Simulation summary

HSE06 predicts that the Au_Si-Sn_Si associate in Si (charge +1, spin 1, about C3v symmetry, nucleus: Si with 4 Si at 2.36 to 2.37 Å, 5.73 Å from the atom with the most spin, mean of 3 alike) (remark: the ground state is unsure; the isotropic part lacks core polarization) has an isotropic ²⁹Si hyperfine parameter A_iso of -5.80 MHz and a ²⁹Si anisotropic hyperfine parameter b (with A∥ = a + 2b) of -1.69 MHz.